First-principles data

Within DD-r2SCAN, Os on Ti's site in rutile TiO2 (P42/mnm) (net spin 1 μB at charge -1 and 0 μB at charge -2) (remark: the spin is unsure; depends on the cell's size) is found to have a mass-weighted displacement ΔQ between the charge states (-1/-2) of 2.69 amu^½ Å and a largest displacement of an atom between the charge states (-1/-2) of 0.12 Å. Pt on Si's site next to interstitial Si in diamond cubic Si (Fd-3m) (net spin 1 μB at charge +1 and 0 μB at charge 0) was studied in DFT (r2SCAN) (remark: it has rearranged away from the named sites; one charge would lose its carrier to a band; depends on the cell's size), where its mass-weighted displacement ΔQ between the charge states (+1/0) equals 0.63 amu^½ Å and its largest displacement of an atom between the charge states (+1/0) equals 0.04 Å. A Ti substitutional on Hf in HfSiO4 (I4_1/amd) (net spin 0 μB at charge 0 and 1 μB at charge -1) was studied in HISS, where its mass-weighted displacement ΔQ between the charge states (0/-1) equals 1.58 amu^½ Å and its largest displacement of an atom between the charge states (0/-1) equals 0.10 Å. The complex formed by interstitial H and an O vacancy defect in baddeleyite-type HfO2 (on the O site with 3 Hf neighbours at a mean 2.08 Å, net spin 1 μB at charge +2 and 0 μB at charge +1, in a metastable form at charge +1) was studied in hybrid DFT (HSE06) (remark: one charge is never the lowest (negative U); the pair isn't bound at some charges), where its mass-weighted displacement ΔQ between the charge states (+2/+1) equals 3.37 amu^½ Å and its largest displacement of an atom between the charge states (+2/+1) equals 0.16 Å. Ge on Ga's site next to a vacancy of N in wurtzite GaN (P63mc) (net spin 0 μB at charge +2 and 1 μB at charge +1, in a metastable form at charge +1) was studied in DFT (r2SCAN) (remark: the pair isn't bound at some charges), where its mass-weighted displacement ΔQ between the charge states (+2/+1) equals 3.61 amu^½ Å and its largest displacement of an atom between the charge states (+2/+1) equals 0.23 Å. Within hybrid DFT (HSE06), the complex formed by an O vacancy defect and a Sn substitutional on In in bixbyite In2O3 (on the In site with 6 O neighbours at a mean 2.19 Å, net spin 0 μB at charge +3 and 1 μB at charge +2) (remark: one charge is never the lowest (negative U); the pair isn't bound at some charges) is found to have a mass-weighted displacement ΔQ between the charge states (+3/+2) of 2.03 amu^½ Å and a largest displacement of an atom between the charge states (+3/+2) of 0.14 Å. an As vacancy near the pseudomorphic Al0.25Ga0.75As/GaAs(001) interface (3.5 Å into the GaAs from interface 1, at a site bonded to 4 Ga) was studied in hybrid DFT (HSE06) (remark: one site in one model; one charge is only metastable; this method missed its lab check), where its mass-weighted displacement ΔQ between the charge states (+3/+1) equals 14.6 amu^½ Å. A Tc substitutional on Si in beta-Si3N4 (net spin 2 μB at charge +1 and 1 μB at charge 0) was studied in DFT (r2SCAN), where its mass-weighted displacement ΔQ between the charge states (+1/0) equals 1.18 amu^½ Å and its largest displacement of an atom between the charge states (+1/0) equals 0.10 Å. Tc on Si's site in α-quartz SiO2 (P3221) (net spin 3 μB at charge -2 and 4 μB at charge -3, in a metastable form at charge -2) was studied in DFT (r2SCAN) (remark: an unsure charge correction), where its mass-weighted displacement ΔQ between the charge states (-2/-3) equals 3.84 amu^½ Å and its largest displacement of an atom between the charge states (-2/-3) equals 0.36 Å. A Se substitutional on O in m-ZrO2 (on the O site with 3 Zr neighbours at a mean 2.09 Å, net spin 0 μB at charge +4 and 1 μB at charge +3, in a metastable form at charge +4) was studied in DD-r2SCAN (remark: it has rearranged away from the named sites; one charge is never the lowest (negative U)), where its mass-weighted displacement ΔQ between the charge states (+4/+3) equals 4.74 amu^½ Å and its largest displacement of an atom between the charge states (+4/+3) equals 0.48 Å. Within HISS, a Zr substitutional on Y in bixbyite Y2O3 (on the Y site with 6 O neighbours at a mean 2.28 Å, net spin 1 μB at charge 0 and 0 μB at charge -1, in a metastable form at charge 0) is found to have a mass-weighted displacement ΔQ between the charge states (0/-1) of 3.16 amu^½ Å and a largest displacement of an atom between the charge states (0/-1) of 0.30 Å. A S substitutional on O in HfZrO4 (hafnium zirconium oxide) (Pc) (on the O site with 2 Hf + 1 Zr neighbours at a mean 2.11 Å, net spin 1 μB at charge +3 and 0 μB at charge +2, in a metastable form at charge +3) was studied in HISS (remark: one charge is never the lowest (negative U)), where its mass-weighted displacement ΔQ between the charge states (+3/+2) equals 3.13 amu^½ Å and its largest displacement of an atom between the charge states (+3/+2) equals 0.28 Å.